First-principles data

formula & functional & remark & electron barrier [eV] & hole barrier [eV] \\
\hline
P4/mmm NbRu(111) on Pnma LaAsTe(001) & r²SCAN+rVV10 with HSE06 band edges & this method failed a lab check: a barrier's change between two metals on one substrate & 0.03 & 0.42 \\
3C-SiC (100) contacted by YGa & r²SCAN with HSE06 band edges & this method failed its lab check & 0.47 & 1.76 \\
MnSi on Si(111), with segregated Mo & r²SCAN with HSE06 band edges & this method failed its lab check & 0.43 & 0.69 \\
a-AlO$_{1.29}$N$_{0.14}$/gallium arsenide insulator-semiconductor interface & r²SCAN with hybrid band edges & a learned potential made the glass; this method failed its lab check & 2.132 & 3.115 \\
Cmcm titanium disilicide (010) on Pnma cesium sulfide (100) & r²SCAN+rVV10 with HSE06 band edges & this method failed a lab check: a barrier's change between two metals on one substrate & 2.76 & 0.45 \\
ErH2 on c-BN(001) & r²SCAN with HSE06 band edges & this method failed its lab check; 4f levels left out & 1.78 & 4.00 \\
silicon (111) contacted by tungsten disilicide, with Li segregated at the interface & r²SCAN with HSE06 band edges & this method failed its lab check & 0.50 & 0.61 \\
LaB6 on Si(110) & r²SCAN with HSE06 band edges & this method failed its lab check & 0.16 & 0.96 \\